{"formula": "Pm-3m PrCd(110)/F-43m aluminum antimonide (110) stack", "xc": "r²SCAN+rVV10 with HSE06 band edges", "remark": "this method failed a lab check: a barrier's change between two metals on one substrate; 4f levels left out", "n-SBH [eV]": 0.782, "p-SBH [eV]": 0.772}
{"formula": "Fm-3m platinum(100)/F-43m gallium antimonide (110) stack, fit 2", "xc": "r²SCAN+rVV10 with HSE06 band edges", "remark": "this method failed a lab check: a barrier's change between two metals on one substrate", "n-SBH [eV]": 0.403, "p-SBH [eV]": 0.211}
{"formula": "P21/m Pt6Si5(001)/P63/mmc gallium(II) sulfide (0001) stack", "xc": "r²SCAN+rVV10 with HSE06 band edges", "remark": "this method failed a lab check: a barrier's change between two metals on one substrate", "n-SBH [eV]": 0.322, "p-SBH [eV]": 1.96}
{"formula": "monolayer molybdenum ditelluride/AuIn2(111) interface", "xc": "r²SCAN+rVV10 with HSE06 band edges", "remark": "this method failed a lab check: a barrier's change between two contacts, against spectra", "n-SBH [eV]": 0.539, "p-SBH [eV]": 0.837}
{"formula": "magnesium/germanium(111) stack", "xc": "r²SCAN with HSE06 band edges", "n-SBH [eV]": 0.526, "p-SBH [eV]": 0.126}
{"formula": "Fm-3m platinum(111)/P63mc aluminum nitride (11-20) stack", "xc": "r²SCAN+rVV10 with HSE06 band edges", "remark": "this method failed a lab check: a barrier's change between two metals on one substrate", "n-SBH [eV]": 3.42, "p-SBH [eV]": 2.23, "measured": "Pt on AlN: Schottky barrier for electrons 0.9 eV (film, 293 K, apparent barrier, ideality factor 5.5, Si-doped n-type, 2 nm GaN cap, forward I-V)"}
{"formula": "Pnma PtGe(001) on Fm-3m LiF(100)", "xc": "r²SCAN+rVV10 with HSE06 band edges", "remark": "this method failed a lab check: a barrier's change between two metals on one substrate", "n-SBH [eV]": 6.77, "p-SBH [eV]": 5.08}
{"formula": "Cmcm YGe3(001)/F-43m boron arsenide (111)A stack, fit 2", "xc": "r²SCAN+rVV10 with HSE06 band edges", "remark": "this method failed a lab check: a barrier's change between two metals on one substrate", "n-SBH [eV]": 1.28, "p-SBH [eV]": 0.474}
{"formula": "P42/mnm IrO2(100) on Pnma MoO3(100)", "xc": "r²SCAN+rVV10 with HSE06 band edges", "remark": "this method failed a lab check: a barrier's change between two metals on one substrate", "n-SBH [eV]": 0.762, "p-SBH [eV]": 2.44}
{"formula": "Pm-3m FeCo(110)/Pnma strontium hafnate (001) stack", "xc": "r²SCAN+rVV10 with HSE06 band edges", "remark": "this method failed a lab check: a barrier's change between two metals on one substrate", "n-SBH [eV]": 1.38, "p-SBH [eV]": 4.36}
{"formula": "Fd-3m ZrW2(100) on P63mc GaN(11-20)", "xc": "r²SCAN+rVV10 with HSE06 band edges", "remark": "this method failed a lab check: a barrier's change between two metals on one substrate", "n-SBH [eV]": 0.819, "p-SBH [eV]": 2.38}
{"formula": "iron(110)/hafnium oxide (−111) (baddeleyite type) interface", "xc": "r²SCAN+rVV10 with HSE06 band edges", "n-SBH [eV]": 1.90}